* Cu₅In (C2/m): sX-LDA density of states within about 0.2 eV of the Fermi level 0.216 states/eV per atom
* W₂AlGaS₈ (Cm): HSE06 hybrid DFT calculated band gap 0.49 eV